crystal  space group  system  method  remark  result
decomposition of HCHO* into HCO* and H* over Ir(111) with MeCp preadsorbed at 1.9 × 10¹⁴ cm⁻²  -  1.61 nm² cell  RPBE//rev-vdW-DF2  any barrier to entering the layer is left out; the saddle is mainly another motion than the bond's breaking  energy of the transition state relative to the gas-phase reactant 0.03 eV
N2O adsorbed on fluorinated rutile TiO2(110) with 5.2 terminal and 5.2 bridging F per nm²  -  coverage 0.87 per nm², intact  r2SCAN+rVV10  the surface is metastable, as it has a lower form  net Bader charge on the adsorbate 0.00 e; vacuum level shift on adsorption 0.02 eV
OH⁻-mediated Si–N bond breaking in the Si(OH)3-NH2 cluster model of silicon nitride in water  -  3 further explicit waters, etchant at 1 mol/L, associative path  B3LYP-D4/C-PCM  this method missed its lab check; ωB97M-V's Si-N barriers are far below those from measured etch rates  Gibbs energy rise at 25 °C (between the two points that set ωB97M-V's barrier) 58.9 kJ/mol
PO adsorbed at the Ni-terminated (100) face of δ-Ni2Si, with axes b < a < c  -  -  r2SCAN+rVV10//rev-vdW-DF2  the same calculation in rev-vdW-DF2 missed its lab check  formation energy (against H2O(g), PH3(g) and H2(g)) -1.11 eV
gaseous LuCl3⁻  -  doublet, anion of: lutetium trichloride  ωB97X-D3(BJ)  -  Lu-Cl distance (center to ligand) 2.455 Å; Cl-Lu-Cl angle 112 degrees
orthorhombic TaPtTe5  Cmcm, #63  r2SCAN structure, axes a < b < c  PBEsol + Boltzmann transport with a constant mean free path  not checked against measurements; without dispersion, so weakly bound layers or chains may lie too far apart  transverse orbital magnetoresistance Δρ/ρ (averaged over three axes, with field times mean free path at 100 T nm) 2.7 %; transverse orbital magnetoresistance Δρ/ρ (averaged over three axes, with field times mean free path at 1000 T nm) 60 %; longitudinal orbital magnetoresistance Δρ/ρ (averaged over three axes, with field times mean free path at 100 T nm) 1.2 %; longitudinal orbital magnetoresistance Δρ/ρ (averaged over three axes, with field times mean free path at 1000 T nm) 13 %
YNiGa2  Cmcm  r2SCAN structure, axes a < c < b  r²SCAN  -  mean Fermi velocity 5.79 ×10⁵ m/s
reaction Mo(N(CH3)2)4* → Mo(N(CH3)2)3* + N(CH3)2* on Mo(110)  -  -  rev-vdW-DF2  this method puts whole depositions too far uphill  reaction energy (each species adsorbed separately) -1.55 eV
β-Ga2O3 (C2/m) with Ce on 8.33% of the Ga sites (3.2×10²¹ cm⁻³)  -  periodic array of neutral dopants, site beside 6 O, at the undoped r2SCAN lattice, no spin-orbit coupling  LAK on r2SCAN geometries  not checked against measurements; dopant states pin the Fermi level, so the carrier count is an estimate  shift of the conduction band edge on doping (aligned at the host's cores) 0.306 eV; spectral weight kept by the conduction band edge 79 %; share of the conduction band edge on Ce 2.7 %; spin splitting of the conduction band edge (minority minus majority) 0.019 eV
W(N2)(g) dissociating to W(g) and N2(g)  -  -  ωB97M-V//ωB97X-D3(BJ)  not checked against measurements; includes a large, rough spin-orbit shift; a ground state's spin is unsure  bond dissociation energy at 0 K 0.74 eV
a-SiO2 (4.1 OH/nm²)  -  reaction O-H* + HfCp(NMe2)3 → O-Hf(C5H5)(NMe2)2* + HNMe2 (HfCp(NMe2)3 = (cyclopentadienyl)tris(dimethylamido)hafnium) at a full inhibitor layer of bis(dimethylamino)dimethylsilane (bound by SiMe2(NMe2)2 + H* → SiC4H12N* + C2H7N; 2.1 per nm²), 1.45 nm² cell, gas at 10 Pa  transition-state theory on ωB97M-V//r2SCAN+rVV10  not checked against measurements; an unconfirmed saddle; one patch of a glass that a learned potential made; the slab has a lower form; with estimated vibrations  Arrhenius activation energy of the reaction from the adsorbed state (250 °C) 0.52 eV; log10 of the rate constant of the reaction from the adsorbed state in s⁻¹ (250 °C) 4.8; log10 of the reaction probability per collision (250 °C) -6.4
TiF4 adsorbed on Si-terminated C54-TiSi2(111)  -  -  RPBE//rev-vdW-DF2  the same calculation in rev-vdW-DF2 missed its lab check  adsorption energy (negative if bound) 0.09 eV; formation energy (against Ti(s), HF(g) and H2(g)) -5.59 eV
gas-phase dissociative ionization e⁻ + Si(NH2)(NMe2)2 → Si(NMe2)2 + NH2⁺ + 2 e⁻  -  -  PBE0-D3(BJ)//ωB97X-D3(BJ)  not checked against measurements  thermochemical threshold energy at 0 K 13.67 eV
Si32P4O74 model of phosphosilicate glass with one phosphorus atom per eight silicon atoms  -  one Kr atom, at one cell's bottleneck, in a ring of 11 Si, 1 P and 12 O atoms, centred 2.07 Å from the nearest atom of the undisturbed glass, closest contact Kr to O 2.65 Å  PBE0-D3(BJ) on r2SCAN+rVV10 geometries  not checked against measurements; the glass is a bond-switching model  barrier to permeation (highest point of the easiest path through the glass, relative to the free gas) 1.39 eV; barrier to diffusion (highest point of the easiest path through the glass, relative to the lowest site) 1.71 eV
TiO2 (rutile, 12 f.u.) with Ga-for-Ti substitution (×3) and interstitial Ga (×1)  -  lowest arrangement found, stress-free, space group P1, the ideal rutile cell's axes a ≤ b  PBEsol on r2SCAN+rVV10 geometries  not checked against measurements; the rutile cell can't hold a distortion that may lower it  mean Born effective charge of O along a -2.59 e; mean Born effective charge of O along b -2.63 e; mean Born effective charge of O along c -3.13 e
Si-Si bond cleavage in SiF3-Si(SiH3)3 (a cluster model of silicon) by OH⁻ in aqueous solution  -  3 further explicit waters, etchant at 1 mol/L, associative path  PBE0-D3(BJ)/SMD//B3LYP-D4  this method missed its lab check; no saddle was found, so a constrained structure stands in for it; in ωB97M-V/SMD it lies below a neighboring minimum, so is no barrier from that side  Gibbs energy of the first transition state relative to the separated reactants (Si-O forms and H transfer, 25 °C) 38.8 kJ/mol
orthorhombic Hf0.5Zr0.5O2 thin film between (111)-oriented TiN electrodes, with 5.6 additional oxygen atoms per square nanometer  -  O atom (bonded to 3 Ti at 2.08 to 2.16 Å, 1 Al at 2.11 Å and 1 Hf at 2.15 Å; bonded to the added Al; 1.2 Å outside the electrode's outer plane that the polarization points towards) at Al on N's site (in the electrode's outer plane that the polarization points towards) in a stack  r2SCAN ΔSCF  atoms' shifts narrowly missed their lab check; one small model of the interface; the oxide has a head-to-head domain wall; includes a wider rearrangement of the stack; atoms move off their sites; the oxide's binding energies are probably too high  core-level O 1s binding energy (from the Fermi level, calibrated to one measured line) 531.83 eV
fragmentation of adsorbed W(CO)3 into W(CO)2 and CO adspecies on Si-terminated t-WSi2(112)  -  -  harmonic transition-state theory on rev-vdW-DF2  this method missed its lab check on barriers  log10 of the forward rate constant in s⁻¹ (200 °C) 4.9; log10 of the forward rate constant in s⁻¹ (300 °C) 6.2; log10 of the forward rate constant in s⁻¹ (400 °C) 7.2; log10 of the backward rate constant in s⁻¹ (300 °C, per site at unit coverages) 10.1
amorphous Ga-Zn oxide (Ga:Zn = 1:5)  -  Zn atom (bonded to 4 O; 3.45 Å from the defect) at interstitial H (charge +1; as a hydroxyl; nearest metals Zn at 2.4 Å, Zn at 2.6 Å, Zn at 2.6 Å, Zn at 2.6 Å and Zn at 2.7 Å)  HSE06 on r2SCAN geometries  such values missed their lab check; a learned potential made the glass  quadrupole coupling C_Q of ⁶⁷Zn 36.2 MHz
amorphous oxide with a metal composition of In:Ga:Zn = 2:1:1  -  O atom (neighbours Zn at 1.89 Å (which has 5 O), Zn at 2.06 Å (5 O), In at 2.14 Å (5 O), In at 2.47 Å (5 O); 2.85 Å from the defect) at interstitial H (charge -1; as H on metal; nearest metals In at 1.8 Å, In at 1.9 Å, Ga at 2.8 Å, In at 3.4 Å and Ga at 3.5 Å)  HSE06 ΔSCF on r2SCAN geometries  not checked against measurements; a learned potential made the glass; usually not the lowest form at this charge; without the cell's charged background, about 0.2 eV higher per unit of positive charge  core-level O 1s binding-energy shift (relative to its element's mean in the defect-free film) -0.93 eV
bare Cu(100) substrate  -  ordered monolayer of the phosphonic acid C10H6F17O3P (R-PO(OH)2 → RPO3H* + ½ H2, R = 1H,1H,2H,2H-perfluorodecyl), 2.63 molecules per nm², 1 per cell  optB88-vdW on rev-vdW-DF2 geometries  not checked against measurements  reaction energy per molecule (from the uncoated surface and the gas, negative if favourable) -2.81 eV
wz-GaN alloyed with P at an anion fraction of 4.17%  -  stress-free, Ga48P2N46 cell  HSE  not checked against measurements  lattice constant a 3.212 Å; lattice constant c 5.224 Å
W((CH3)3CN)2* → W((CH3)3CN)* + (CH3)3CN* on the W(110) surface  -  -  rev-vdW-DF2  this method puts whole depositions too far uphill; a bond is so stretched that an adsorbate may be little more than its pieces; a ligand is bound by another atom than usual  reaction energy (each species adsorbed separately) -0.59 eV
w-Al0.75Sc0.25N:Ga with Ga at 16.7% of cation sites  -  (0001) film at +2% biaxial strain, one quasi-random Al28Sc12Ga8N48 cell, uniform polarization reversal through the layered hexagonal structure  r²SCAN  -  spontaneous polarization (half the charge switched along c) 107.9 μC/cm²
the gas-phase dissociation LuH⁺ → Lu + H⁺  -  -  ωB97M-V//ωB97X-D3(BJ)  not checked against measurements; includes a large, rough spin-orbit shift; an atom's spin-orbit lowering may be too small  dissociation energy at 0 K 9.80 eV
reaction Ru(dmbd)(CO)* → Ru(CO)* + dmbd* on Al-terminated RuAl(100)  -  dmbd: 2,3-dimethylbutadiene  RPBE//rev-vdW-DF2  this method puts whole depositions too far uphill  reaction energy (each species adsorbed separately) 0.75 eV
interstitial hydrogen in amorphous indium zinc oxide (In:Zn = 1:1)  -  162-atom sample no. 6  HSE06 + transition-state theory with r2SCAN prefactors  a learned potential made the glass; the activation energy is too high, to judge by measurements; the highest saddle's energy is only estimated  activation energy of the defect's diffusivity (charge +1, 100 to 400 °C) 1.01 eV; log10 of the diffusivity's Arrhenius prefactor in cm²/s (charge +1, 100 to 400 °C) -2.3
[CdF2(H2O)4] (solvent: water)  -  distorted octahedral, singlet  ωB97M-V/SMD//B3LYP-D4 with no outer waters  -  lowest Wiberg bond order from Cd to F 0.14; highest Wiberg bond order from Cd to F 0.17; lowest Wiberg bond order from Cd to water 0.06; highest Wiberg bond order from Cd to water 0.09
amorphous oxide with a metal composition of In:Ga:Zn = 3:1:2  -  Ga atom (bonded to 5 O at 1.81 to 2.06 Å), defect-free, quenched sample 7  HSE06 on r2SCAN geometries  such values missed their lab check; a learned potential made the glass  quadrupole coupling C_Q of ⁷¹Ga -13.7 MHz
hexagonal BN  -  O atom occupying a N lattice site (ON), at the measured lattice, charge 0, spin 1/2, about Cs symmetry, nucleus: N with 3 B at 1.42 to 1.47 Å, 1.47 Å from the atom with the most spin, mean of 2 alike  HSE  -  principal ¹⁴N hyperfine value (smallest in size) 9.43 MHz; principal ¹⁴N hyperfine value (middle in size) 9.72 MHz; principal ¹⁴N hyperfine value (largest in size) 12.7 MHz; core-polarization part of the isotropic ¹⁴N hyperfine coupling 0.06 MHz
dimer-reconstructed Si(100)-(2×1) surface with each dimer atom capped by one H  -  etch step (*Si)2SiF2 + HCl(g) → (*Si)SiClF2 + *SiH (HCl breaking the Si-Si back bond; once the site has reacted with 1 HF), 1.18 nm² cell  r2SCAN+rVV10  -  zero-point correction to the adsorption energy before reaction 0.04 eV; zero-point correction to the reaction energy (from the separated reactants to the product) 0.07 eV
the gas-phase oxidative addition Ir(MeCp) + CH3OH → IrH(CH3O)(MeCp)  -  -  CCSD(T)//ωB97X-D3(BJ)  the same calculation in ωB97M-V missed its lab check on activation energies; strong spin-orbit coupling is left out; its basis overbinds saddles with such heavy atoms, so the barrier is probably too low  activation enthalpy at 298 K (from separated reactants, singlet path) -85.8 kJ/mol